Formula & Space group & Functional & Remark & Formation energy per atom [eV/atom] & observed \\
\hline
Rh3P2 & P-4m2 & r²SCAN & - & -0.76 & - \\
YTiPd6 & Pmm2 & r²SCAN & - & -0.70 & - \\
MnAs & Pnma & LDA & doubtful: it includes the strain energy of another functional's geometry & -0.27 & MnAs (kaneite, P63/mmc): formation enthalpy -57.3 kJ/mol (single crystal, 298.15 K) \\
AgIn & P6/mmm & LDA & doubtful: it includes the strain energy of another functional's geometry & 0.01 & - \\